r2SCAN meta-GGA run on FeDy2N3 in Immm, #71 finished: theoretical density = 9.33 g/cm3, E_compound − E_competing phases = -49 meV atom⁻¹
r2SCAN+rVV10 run on Ga2GeTe in I-42d, #122 finished: theoretical density = 5.39 g/cm3, E_compound − E_competing phases = -15 meV atom⁻¹, cohesive energy = 3.38 eV atom⁻¹